Computed values

PET-OMat-S+D3(BJ) (machine-learned potential) predicts that Cd2Ti2P3Cl3 in C2/m has a lowest optical phonon at the zone centre (negative if imaginary) of -89.65 cm⁻¹. PBE+D3(BJ) gives WMo3S8 in Pmm2 ([100]–[010] shear strain: +3.6%) a lowest optical phonon at the zone centre (negative if imaginary) of 29.72 cm⁻¹, a mean electronic relative permittivity of 12.49 and a long-wavelength refractive index (mean over directions) of 3.534. LDA predicts that AlBN2 in P-4m2 (-3.6% biaxial strain parallel to (001), zero out-of-plane strain) has a lowest optical phonon at the zone centre (negative if imaginary) of 425.3 cm⁻¹, a mean electronic relative permittivity of 4.739, a long-wavelength refractive index (mean over directions) of 2.177 and a birefringence (extraordinary less ordinary index) of 0.035. SevenNet-l3i5 (machine-learned potential) gives Sc2InAlN4 in P2/m a lowest optical phonon at the zone centre (negative if imaginary) of 90.73 cm⁻¹.